r²SCAN run on cubic SiC (3C, F-43m) with 3.7% of the silicon atoms replaced by germanium (1.8×10²¹ cm⁻³), periodically repeated neutral dopants, lattice constants fixed at the undoped r2SCAN values, no SOC (remark: not checked against measurements) finished: scattering potential of the dopant for conduction electrons (product of cell volume and r.m.s. matrix element, wave vector change 0.96 Å⁻¹, 0.89 eV from the band edge) = 5 eV Å³
HSE06 on r2SCAN geometries run on Ge-substituted InGaZnO4 (R3m, 11.1% of the Zn sublattice, 1.4×10²¹ cm⁻³), Ga and Zn ordered into separate layers, periodic impurities in the neutral charge state, lattice vectors from r2SCAN before doping, SOC off (remark: not checked against measurements) finished: scattering potential of the dopant for conduction electrons (product of cell volume and r.m.s. matrix element, wave vector change 0.73 Å⁻¹, 1.51 eV from the band edge) = 81 eV Å³